Simulation summary

Within DFT (r2SCAN), La2RhAg in R-3m, rhombohedral is found to have a reflectance (450 nm) of 47 %, a reflectance (550 nm) of 48 %, a reflectance (633 nm) of 56 % and a reflectance (650 nm) of 56 %.
Sr2Y2Si2O in I4/mmm, tetragonal was studied in DFT (r2SCAN), where its reflectance (450 nm) equals 46 %, its reflectance (550 nm) equals 38 %, its reflectance (633 nm) equals 37 % and its reflectance (650 nm) equals 39 %.
Within DFT (r2SCAN), Mg3Ga8Al3 in Immm is found to have a reflectance (450 nm) of 78 %, a reflectance (550 nm) of 78 %, a reflectance (633 nm) of 78 % and a reflectance (650 nm) of 77 %.
Within DFT (r2SCAN), Rh4CuGa5 in P4/mmm is found to have a reflectance (450 nm) of 47 %, a reflectance (550 nm) of 53 %, a reflectance (633 nm) of 53 % and a reflectance (650 nm) of 54 %.
NiPdSn4 in P4/mmm, tetragonal was studied in DFT (r2SCAN), where its reflectance (450 nm) equals 61 %, its reflectance (550 nm) equals 65 %, its reflectance (633 nm) equals 68 % and its reflectance (650 nm) equals 68 %.
Within DFT (r2SCAN), ZrIr4Zn2Ge in P4/mmm, tetragonal is found to have a reflectance (450 nm) of 53 %, a reflectance (550 nm) of 47 %, a reflectance (633 nm) of 50 % and a reflectance (650 nm) of 51 %.
Within DFT (r2SCAN), YPt3Cu2 in P6/mmm is found to have a reflectance (450 nm) of 66 %, a reflectance (550 nm) of 60 %, a reflectance (633 nm) of 63 % and a reflectance (650 nm) of 62 %.
Within r²SCAN+rVV10, Y4BiS2 in Cmcm is found to have a reflectance (450 nm) of 32 %, a reflectance (550 nm) of 39 %, a reflectance (633 nm) of 47 % and a reflectance (650 nm) of 47 %.